First-principles data

Crystal & Symmetry & System & Functional & Remark & Magnetic moment [μB/atom] & experimental value \\
\hline
monoclinic C$_{2}$MnN$_{2}$S$_{2}$ & C2/m & 120° spiral magnetic order & LDA+U & - & 0.00 & - \\
CoGeO3 & R32 & - & r2SCAN+rVV10 & - & 0.60 & - \\
Rh4Co2In2BC & I4/mmm & - & WC & - & 0.10 & - \\
MnAl & Pm$\bar{3}$m & - & PBEsol & - & 0.94 & - \\
Zr2Ti3Cr & R-3m & - & rev-vdW-DF2+SOC & - & 0.22 & - \\
MnCd$_{2}$Bi$_{3}$S$_{6}$ & C2/m & - & AM05 & not the ground state & 0.24 & - \\
PtCo2PdNi4 & Pmmm & +1% uniaxial strain along [100], other dimensions held & PBEsol & - & 0.89 & - \\
LuVF$_{6}$ & Fm$\bar{3}$m & - & v2-sregTM & - & 0.25 & - \\
TlFeCl$_{6}$ & R$\bar{3}$ & spins up-up-down & GAM & - & 0.21 & - \\
UCuSn & P6$_{3}$/mmc & +3% biaxial strain in the (0001) plane & AM05 & - & 0.84 & - \\
Co$_{2}$Ag$_{2}$Cu & I4mm & - & HSE03 & - & 0.79 & - \\
CoCu$_{2}$ & P$\bar{3}$m1 & - & r²SCAN & - & 0.58 & - \\
Ti$_{8}$Fe$_{6}$IrRh & I4/mmm & - & WC & - & 0.07 & - \\
Sr$_{2}$MnNbO$_{6}$ & Fm$\bar{3}$m & started as Fm-3m & r²SCAN & - & 0.40 & - \\
Heusler NbCo2Al & Fm-3m & - & HSE06 & - & 0.51 & saturation moment per atom = 0.338 μB (L2_1) \\
MnNiGe & P6$_{3}$/mmc & spins parallel & rVV10 & - & 0.91 & - \\
MoSn3Te8 & P3m1 & - & rev-vdW-DF2 & doubtful & 0.18 & - \\
Fe$_{2}$Ir$_{4}$GaAl & P4/mmm & - & PBEsol & - & 1.07 & - \\
Fe$_{4}$CoSn$_{2}$ & R$\bar{3}$m & at 6 GPa & SCAN+rVV10 & - & 1.64 & - \\
FeCu$_{3}$ & I4/mmm & on the lattice of FeIr3 & r²SCAN & - & 0.83 & - \\
ZrScTi$_{2}$V$_{2}$Ru$_{2}$ & P$\bar{4}$m2 & - & r2SCAN+D3(BJ) & - & 0.00 & - \\
Fe$_{2}$Cr$_{3}$O$_{12}$ & P2$_{1}$/c & - & PBEsol & not the ground state & 0.59 & - \\
Fe$_{3}$Al$_{2}$Sn & P$\bar{3}$m1 & - & WC & - & 0.15 & - \\
CoOF & P4$_{1}$2$_{1}$2 & spins parallel & r²SCAN & - & 0.69 & - \\
MgMnF$_{6}$ & Fm$\bar{3}$m & spins up-up-down-down & HSE06 & - & 0.00 & - \\
TaTiCo$_{2}$ & Pmmm & Pmmm order & PBEsol & doubtful & 0.23 & - \\
CuSiO3 & Pmma & -1.6% biaxial strain in the (001) plane & r2SCAN+rVV10 & not the ground state & 0.20 & - \\
V$_{3}$FeAl$_{2}$C$_{2}$ & P3m1 & +2% biaxial strain in the (0001) plane & LDA & - & 0.22 & - \\
HfFe4Ag & F-43m & - & PBEsol & - & 1.08 & - \\
WCo$_{2}$ & Fd$\bar{3}$m & spins alternating (001) planes & TM & doubtful: the run may have ended in a false, metastable or unconverged electronic or spin state & 0.19 & - \\
cubic CoO & Fm$\bar{3}$m & -1.6% biaxial strain in the (110) plane & SOGGA & not the ground state & 1.36 & - \\
NpSi$_{3}$ & P4/mmm & - & LDA & - & 0.00 & - \\